First-principles data

With HSE06 on r2SCAN geometries, we obtain for an O atom (bonded to 2 In and 1 Zn; 1.97 Å from the defect) at interstitial H (charge -1; as a hydroxyl; nearest metals Zn at 2.3 Å, Zn at 2.6 Å, In at 2.9 Å, In at 3.0 Å and In at 3.3 Å) in a-InGaZnO4 at a low density of 5.24 g/cm³ (remark: such values missed their lab check; a learned potential made the glass; metals trap two of the electrons, and in HSE06 such forms are almost never as stable as charge +1) a ¹⁷O quadrupole coupling constant (C_Q) of 3.20 MHz.